DFT results

[r2SCAN+rVV10] C34H28CaN2O8P2 in C2: first-neighbor distance r(C–H) = 1.08 Å, first-neighbor distance r(C–N) = 1.34 Å, shortest C–C distance = 1.38 Å, first-neighbor distance r(C–O) = 1.38 Å, first-neighbor distance r(P–O) = 1.48 Å, first-neighbor distance r(Ca–O) = 2.26 Å